Task: estimate the r2SCAN+rVV10 result for Ba6 Cl3 Rh1 S2 (space group C2/m).
Answer: ΔE_f -1.98 eV atom⁻¹

Q: What does r2SCAN meta-GGA give for Zr4ZnO2 (space group Cmcm)?
A: The ΔE_f is -1.70 eV atom⁻¹.